Computed values

When Cd substituting for Sc in Sc3TiN4 (Pm-3m) (16.7% Cd) is calculated with DFT (PBEsol), the D(E) averaged from about 0.4 eV below to about 0.4 eV above E_F is 0.163 states/eV per atom.
We ran hybrid DFT (HSE06) on Cd substituting for Al in Mg3Ag4Al (R-3m) (1 in 4) and found that its D(E) averaged from about 0.4 eV below to about 0.4 eV above E_F is 0.238 states/eV per atom.
When a Sb_W center in W₂MoReS₈ (Imm2) (1 in 4) is calculated with r2SCAN+rVV10, the unit cell dimension a is 3.287 Å, the lattice parameter b is 24.24 Å, the lattice parameter c is 5.625 Å, the mean dopant-site bond length (CN = 6) is 2.534 Å and the lattice volume change on a per-atom basis is 3.522 %.
When Ga5N3Se2S (Pmm2) is calculated with DFT (PBEsol), the mixing energy relative to Ga₅N₃Se₃ and Ga₅N₃S₃ in the Pmm2 structure is 15.68 meV per atom.